First-principles data

1. cubic Ni<sub>6</sub>Sc<sub>2</sub>B (111) (space group Fm-3m, no. 225), 17.3 Å film: v2-sregTM density of states within about 0.2 eV of the Fermi energy 0.492 states/eV per atom
2. PdAu12Ag3 (space group P4/mmm), neutral H interstitial, 32-atom cell, from the pure elements: DFT (r2SCAN) E<sub>f</sub> 0.66 eV
3. hexagonal ScTe (space group P6<sub>3</sub>/mmc, no. 194), Nb on the Sc site (Nb<sub>Sc</sub>), 1 in 16: DFT (PBEsol) density of states within about 0.4 eV of the Fermi energy 0.671 states/eV per atom
4. trigonal Sn<sub>2</sub>Ti<sub>6</sub>O (0001) (space group P-3m1, no. 164), 18.9 Å film: DFT (LDA) (remark: doubtful: it includes the strain energy of another functional's geometry) surface energy 2.08 J m-2
5. tetragonal PdTi (space group P4/mmm, no. 123): TM density of states within about 0.4 eV of the Fermi energy 1.173 states/eV per atom
6. orthorhombic RhAuGeSe<sub>4</sub> (space group Imma, no. 74): MACE-MPA-0 (machine-learned potential) formation energy from the elements -0.26 eV atom⁻¹
7. rhombohedral Al<sub>6</sub>Zn<sub>2</sub>Ag<sub>3</sub> (space group R-3m, no. 166), Sn on the Zn site (Sn<sub>Zn</sub>), 1 in 8: AM05 density of states within about 0.4 eV of the Fermi energy 0.334 states/eV per atom
8. monoclinic Bi<sub>3</sub>Ga<sub>2</sub>AlCd<sub>3</sub>Te<sub>3</sub> (space group Cm, no. 8): DFT (PBEsol) arithmetic mean of the Voigt and Reuss shear moduli 18.06 GPa, Hill-averaged Young's modulus 47.27 GPa, highest zone-center phonon frequency of the computed cell 285.7 cm^-1, energy of mixing ΔE<sub>mix</sub> (reference states: CdAlBiTe and CdGaBiTe, both in space group R3m) 1.101 meV per atom, ν<sub>H</sub> 0.309, longitudinal sound speed in the polycrystalline material 3.203 km s⁻¹
9. Ti5Ru (space group P4/mmm), (110) surface, 6.4 Å film: DFT (PBEsol) surface energy 2.03 J m-2
10. monoclinic HfCu<sub>2</sub>Se<sub>3</sub> (space group P2<sub>1</sub>/m, no. 11), 2D slab, 2 layers: HSE06+D3(BJ) electron band mass 0.37 mₑ
11. tetragonal RbCl<sub>2</sub> (space group I4/mmm, no. 139): hybrid DFT (HSE06) calculated width of the largest electronic gap close to E<sub>F</sub> 3.550 eV, calculated highest occupied to lowest unoccupied eigenvalue gap 3.550 eV
12. trigonal Sn<sub>2</sub>InTe<sub>3</sub> (space group P-3m1, no. 164): DFT (PBEsol) atomic volume 30.4 Å³ per atom
13. YNiB4 (space group I4/mmm), Al substituting for B (3-fold site), 1 in 16: hybrid DFT (HSE06) (remark: doubtful: it includes the strain energy of another functional's geometry) substitution energy 2.59 eV
14. rhombohedral AuNb<sub>2</sub>C (space group R-3m, no. 166), neutral vacant Nb site (Va<sub>Nb</sub>), 28-atom cell: DFT (PBEsol) density of states within about 0.4 eV of the Fermi energy 0.523 states/eV per atom
15. tetragonal CdLiCsTe<sub>2</sub> (100) (space group I-4m2, no. 119), 6.9 Å film: hybrid DFT (HSE06) avg. NN distance r<sub>NN</sub> 2.940 Å, geometric slab thickness excluding atomic radii 5.011 Å, shortest nearest-neighbor distance 2.608 Å
16. rhombohedral Cu<sub>3</sub>Fr<sub>3</sub>As<sub>2</sub> (space group R-3m, no. 166), Ge on the As site (Ge<sub>As</sub>), 1 in 8: r²SCAN+D3(BJ)-ATM substitution energy 1.69 eV